Calculated properties

Q: What does HSE06 on r2SCAN geometries give for an In atom (neighbours O at 2.04, 2.15, 2.16, 2.21 and 2.24 Å; nearest metal Zn at 3.15 Å; 2.49 Å from the defect) at an O vacancy (charge +2; the missing O was bonded to 3 In and 1 Zn; nearest metals Zn at 2.0 Å, In at 2.4 Å, In at 2.5 Å, In at 2.6 Å and In at 3.3 Å) in amorphous ternary oxide containing indium and zinc in a mole ratio of 2 to 1 (remark: such values missed their lab check, which had only other elements; a learned potential made the glass)?
A: The indium-115 quadrupolar coupling C_Q is -184 MHz and the η$_Q$ is 0.35.

Task: estimate the HSE06 on r2SCAN+rVV10 geometries result for wz-AlN:Be,Ti with 16.7% Be and 16.7% Ti as percentages of all cation sites (unstressed, one Al$_{32}$Be$_8$Ti$_8$N$_{48}$ SQS, +P to −P along the lowest unconstrained path located, 48 f.u. switched).
Answer: calculated band-gap energy (at the transition state) 2.76 eV

Task: estimate the HSE06-D3(BJ)//r2SCAN+rVV10 result for the reaction Al(CH3)2* → AlCH3* + CH3* (decomposition of an adsorbed fragment; the group's CH3 moves to a surface Ga atom that is bonded to its site, and its Al atom bonds to a surface P atom that is two bonds from its site) at two bonded surface atoms (Ga-CH3 and P-Al(CH3)2) on otherwise pristine GaP(110) surface (1.25 nm² surface cell) (remark: its k-points omit Γ, so the gap may be too wide; the initial surface has a lower form; the surface rearranged as it relaxed).
Answer: calculated band gap of the thin slab before the reaction step (surface states included) 2.40 eV, top of the slab's occupied states referenced to vacuum before the step -5.58 eV and slab ε$_{LUMO}$ referenced to the vacuum level (before reaction) -3.18 eV

Q: What does HSE give for interstitial Cu near the interface of amorphous Al2O3 on amorphous InGa3Zn2O8 (1.0 Å into the amorphous InGa3Zn2O8 from interface 2, bonded to 4 O at charge +3, bonded to 2 O at charge +1) (remark: one site in one model; the defect moves or rebonds away from this site)?
A: The total spin moment in charge state +3 is 0.00 μ_B, the d$_{min}$ of the Cu atom (bond to O, q = +3) is 1.777 angstrom and the IAO partial charge on Cu (charge state +3) is 1.42 e.

Q: What does PBE0-D3(BJ)//ωB97X-V give for gaseous RuHCl4I (remark: the singlet is spin-contaminated, so the true gap may be twice this; spin-contaminated; a species has a lower, rearranged form)?
A: The singlet energy relative to the triplet is 55.4 kJ mol⁻¹.

Q: What does harmonic transition-state theory on optB88-vdW//rev-vdW-DF2 give for SiBr$_2$CH$_3$* dissociation into CH$_3$* and SiBr$_2$* on W(110) (remark: the same calculation in rev-vdW-DF2 missed its lab check on barriers; the barrier may be far too high, as the path may not begin at the reactant's lowest pose; only an estimate, as no saddle converged; a reactant or product has no intact minimum; further bonds break past the saddle)?
A: The log10 k$_f$(200 °C) in s⁻¹ is -4.1, the log10 k$_f$(300 °C) in s⁻¹ is -1.1 and the log10 k$_f$(400 °C) in s⁻¹ is 1.0.

Task: estimate the ωB97M-V//r2SCAN+rVV10 result for the reaction O-Co(C5H5)* + N2H4 → O-Co(NHNH2)* + CpH (co-reactant's ligand exchange; following O-H* + CoCp2 → O-Co(C5H5)* + CpH; the grafted Co is bonded to one O and one OH of the surface) on α-cristobalite SiO2(101) with 4.9 single silanols per nm² (1.63 nm² cell) (remark: r2SCAN+rVV10 missed its lab check on barriers; a lower path may exist; a spin crossing wasn't calculated; its electronic state is in doubt; the reference surface isn't in its lowest form).
Answer: transition state energy with respect to the isolated reactants 0.86 eV

Task: estimate the r²SCAN result for a H–H defect pair (H$_{i}$–H$_{i}$) in rhombohedral lanthanum aluminum oxide (charge 0, atom: Al with 6 O at 1.90 to 1.93 Å, 2.4 Å from the defect).
Answer: net Bader charge on Al in the ground state 2.52 e and Bader charge difference Δq of Al (defective minus pristine crystal) 0.00 e

Task: estimate the optB86b-vdW on r2SCAN geometries result for vacancy-mediated migration of Au in ScAl in #221 (substituting for Al, as a complex with a vacant Al site) (remark: the same calculation in r2SCAN missed its lab check; the whole cell distorts, so it may depend on the cell's size; an upper bound).
Answer: E$_a$ for diffusion at constant c$_v$ 2.33 eV

Task: estimate the harmonic transition-state theory on rev-vdW-DF2 result for the reaction Rh(CH$_2$CHCH$_2$)$_3$* + O* → Rh(CH$_2$CHCH$_2$)$_2$(CH$_2$CHCH)* + OH* on Rh(111) precovered with 10.2 O per nm² (1.57 nm² surface supercell) (remark: this method missed its lab check on clean surfaces' barriers; an adsorbed state may be short-lived; may be too fast, as any rise to the separated fragments isn't counted).
Answer: log10 of the forward rate coefficient in s⁻¹ per surface site at 200 °C, for unit coverages of the reactants -3.6, log10 of the forward rate coefficient in s⁻¹ per surface site at 300 °C, for unit coverages of the reactants -0.6 and log10 of the forward rate coefficient in s⁻¹ per surface site at 400 °C, for unit coverages of the reactants 1.5

Task: estimate the DD-PBE0 on HSE06 geometries result for Y on Hf's site next to Zr on Hf's site in monoclinic HfO2 in P21/c (charge 0, spin 1/2, about C1 symmetry, nucleus: Y with 7 O at 2.16 to 2.37 Å, part of the defect, 2.37 Å from the atom with the most spin).
Answer: ∫(ρ↑ − ρ↓) dV over the atom's Voronoi cell -0.004 electrons

Q: What does GGA-PBEsol give for an unsupported (111) film with a thickness of 0.8 nm, made of nickel (Ni) in #225 (4-layer slab) (remark: this method missed its lab check on elements' work functions)?
A: The work function is 5.24 eV.

Q: What does RPBE//rev-vdW-DF2 give for the reaction H2* → 2 H* on Al/Co-terminated CoAl(110) precovered with 14.3 Al per nm² (0.91 nm² cell) (remark: an adsorbed state may be short-lived)?
A: The activation energy from the adsorbed reactant is 0.70 eV.

Task: estimate the r²SCAN result for the polar Pca2₁ phase of Hf$_{0.5}$Zr$_{0.5}$O$_2$ with 3.12 cat.% Y and 3.12 cat.% P (unstressed, one Hf$_{15}$Zr$_{15}$YPO$_{64}$ SQS, uniform polarization inversion, polar → tetragonal → reversed polar) (remark: not checked against measurements; probably an upper bound).
Answer: polarization switching barrier 30.8 meV per formula unit

Task: estimate the transition-state theory on PBEsol with r2SCAN+rVV10's prefactor result for a lone copper adatom at an A step on Cu(111) whose edge has tin in every second site (remark: the same calculation in r2SCAN+rVV10 missed its lab check on barriers; the adatom is metastable, as it's lower once it enters or rearranges the surface; the added element's arrangement is assumed; the prefactor is assumed, and may be tenfold off; only a scale, as the barrier is under 3 kT).
Answer: adatom jump rate per path on the terrace at 25 °C 2.2e+11 s⁻¹, adatom jump rate per path on the terrace at 100 °C 3.8e+11 s⁻¹, adatom jump rate per path on the terrace at 250 °C 7e+11 s⁻¹ and adatom jump rate per path on the terrace at 400 °C 9.9e+11 s⁻¹

Q: What does r2SCAN+rVV10 give for the band of the C-C stretch of CH3 bonded to C (mixed with the skeletal bend at C bonded to two C and O; the 3rd highest in wavenumber of 3 such; 2 modes per cell) at the reacting site after the step Cu(acac)2 → Cu(acac)* + acac* on adsorbate-free Ru(0001) (1.0 nm² supercell) (remark: the product may have lower forms)?
A: The bond length averaged over the stretching bonds is 1.505 angstrom, the Cartesian force constant of the bonded pair projected onto the bond axis is 17.7 eV/Å² and the participation of the named motion in the band is 35 %.